DFT-r2SCAN gives the (021) surface of Ca2AuZn5 (Cmcm) a surface energy γ of 0.92 J/m^2. DFT-r2SCAN gives Pd$_5$Se (111) (C2/m) a surface energy γ of 0.99 J/m^2.